| crystal | system | theory | remark | result |
|---|---|---|---|---|
| V_O + 2 H near the amorphous HfO2/amorphous SiO2 interface, model 2 | distance from interface 1 into the amorphous HfO2: 1.0 Å | TASK | one site in one model; a metastable level in HSE06; the same calculation in HSE06 missed its lab check | +2/+1 CTL referenced to the VBM of amorphous HfO2 4.35 eV; +1/0 CTL referenced to the VBM of amorphous HfO2 0.83 eV |
| a layer of atomic N on the Si-terminated tetragonal WSi2(112) surface | 4.8 N atoms/nm² | rev-vdW-DF2 | this method missed its lab check on pure metals | ⟨E_ads⟩ per N, reference NH3(g) − 3/2 H2(g), negative if exothermic -0.07 eV |